Computed values

Q: What does mBEEF give for MgCdS2 (space group R3m, No. 160) (-0.75% equibiaxial strain in (0001))?
A: The strain energy per atom is 1.176 meV per atom and the average in-plane normal stress (+ tensile, − compressive) is -0.850 GPa.

Task: estimate the rVV10 result for TiNBr (space group R-3m, No. 166) (-2% [11-20] uniaxial strain).
Answer: strain energy per atom 2.716 meV per atom and uniaxial stress (+ tensile, − compressive) -2.660 GPa

Q: What does PET-OMat-S (machine-learned potential) give for SrCa4CdSe6 (space group C2/m, No. 12) (-1.2% equibiaxial strain in (010))?
A: The strain energy per atom is 2.361 meV per atom and the average in-plane normal stress (+ tensile, − compressive) is -1.163 GPa.

Task: estimate the MACE-MPA-0 (machine-learned potential) result for RhSn2 (space group I4/mcm, No. 140) (-1% equibiaxial strain in (001)).
Answer: strain energy per atom 3.042 meV per atom and average in-plane normal stress (+ tensile, − compressive) -2.460 GPa

Q: What does PBEsol give for CdHg5S2Se4 (space group P1, No. 1) (+1% equibiaxial strain in (001), other strain components zero)?
A: The strain energy per atom is 2.020 meV per atom and the average in-plane normal stress (+ tensile, − compressive) is 1.151 GPa.

Task: estimate the PET-MAD-S 1.6+D3(BJ) (machine-learned potential) result for SiP (space group C2/m, No. 12) (+1.5% [010] uniaxial strain).
Answer: strain energy per atom 2.216 meV per atom and uniaxial stress (+ tensile, − compressive) 2.268 GPa

Q: What does rVV10 give for Ga5Al3TeSe7 (space group P3m1) (-0.75% biaxial strain in the (0001) plane)?
A: The strain energy per atom is 0.947 meV per atom and the average in-plane normal stress (+ tensile, − compressive) is -0.777 GPa.

Q: What does r2SCAN give for B2PSb (space group R3m, No. 160) (+2% [11-20] uniaxial strain, lateral dimensions fixed)?
A: The strain energy per atom is 5.056 meV per atom and the uniaxial stress (+ tensile, − compressive) is 5.333 GPa.

Task: estimate the SevenNet-l3i5 (machine-learned potential) result for In3Al2AsSb4 (space group R3m, No. 160) (-1% equibiaxial strain in (0001)).
Answer: strain energy per atom 1.531 meV per atom and average in-plane normal stress (+ tensile, − compressive) -0.759 GPa

Task: estimate the PET-OMAD-S (machine-learned potential) result for In2Al4P3As3 (space group P3m1, No. 156) (+1% equibiaxial strain in (0001)).
Answer: strain energy per atom 2.101 meV per atom and average in-plane normal stress (+ tensile, − compressive) 1.414 GPa

Q: What does PET-OMat-S (machine-learned potential) give for wurtzite CdSe (space group P63mc) (-0.5% biaxial strain in the (11-20) plane)?
A: The strain energy per atom is 0.325 meV per atom and the average in-plane normal stress (+ tensile, − compressive) is -0.342 GPa.

Task: estimate the WC result for Na2LaScSeS3 (space group Pm, No. 6) (+1% equibiaxial strain in (010)).
Answer: strain energy per atom 1.332 meV per atom and average in-plane normal stress (+ tensile, − compressive) 0.889 GPa

Q: What does MS2 give for BaSr2CaO4 (space group Cmmm, No. 65) (-2.4% equibiaxial strain in (001))?
A: The strain energy per atom is 11.70 meV per atom and the average in-plane normal stress (+ tensile, − compressive) is -4.598 GPa.

Q: What does r2SCAN give for MgBe2ZnS4 (space group P-42m, No. 111) (+1% equibiaxial strain in (001))?
A: The strain energy per atom is 1.224 meV per atom and the average in-plane normal stress (+ tensile, − compressive) is 1.099 GPa.

Q: What does PBEsol give for CuInTe2 (space group I-42d, No. 122) (-1% equibiaxial strain in (110))?
A: The strain energy per atom is 1.673 meV per atom and the average in-plane normal stress (+ tensile, − compressive) is -0.915 GPa.

Task: estimate the PBEsol result for Bi2WO6 (space group Aea2, No. 41) (-2.25% [010] uniaxial strain, lateral dimensions fixed).
Answer: strain energy per atom 2.339 meV per atom and uniaxial stress (+ tensile, − compressive) -2.443 GPa